{"compound": "CoPt2Al4 (0001) surface", "space_group": "R-3m", "system": "slab thickness = 13.5 Å", "method": "DFT-HSE06", "work function [eV]": 4.40}
{"compound": "Cs2NbCl4I2", "space_group": "I4/mmm", "system": "(100) surface, 15.4 Å film", "method": "r2SCAN+SOC", "work function [eV]": 4.34}